Simulation summary

compound	case	theory	remark	TS Ru···C distance (bond cleavage) [angstrom]	magnitude of the TS imaginary frequency with the slab atoms held fixed [cm^-1]	net adsorbate charge at the transition state from Bader analysis [e]	ZPE correction to the forward barrier [eV]
reaction Ru(Me-amd)2(CO)2* → Ru(Me-amd)2(CO)* + CO* on Ru(10-15) precovered with 5.9 NH per nm²	1.69 nm² cell, Me-amd: N,N'-dimethylacetamidinate	rev-vdW-DF2	the layer rearranges into a higher form than its reference, and a lower one may exist; the search may have missed a lower arrangement of the layer	2.55	205	-1.16	0.00